Simulation summary

crystal	symmetry	method	remark	magnetization M [μB per atom]
Ni2Fe6O9(TeO3)2	R32	r2SCAN+U+rVV10	-	0.0
Y2Ca2O5	P-3m1, #164	r²SCAN	-	0.0
Ni12Al11Si	P-3m1	r²SCAN	-	0.0
CuRuO2	P21/m	r²SCAN	-	0.0
BiY2O5	Immm, #71	r2SCAN+rVV10	-	0.0
PtFe4	R-3m, #166	r²SCAN	-	2.4
Cs2TeO3	P-3m1	r²SCAN	-	0.0
Al3B2	R-3m, #166	r²SCAN	-	0.0
OsSb2O6	C2/c, #15	HSE06	-	0.0
Zr7B8N3	R3m, #160	r²SCAN	-	0.0
VMn2I6	Pnnm, #58	HSE06	-	0.0
Ru3MnSi4	P2_1, #4	r²SCAN	the magnetic order is undecided	0.4